Calculated properties

When CoPSe (space group Pca21, #29) is calculated with HISS, the mean electron effective mass is 1.45 electron masses. When Na2Tl3Br5 (space group C2/m, #12) is calculated with DFT (PBEsol) (remark: doubtful), the mean electron effective mass is 0.45 electron masses.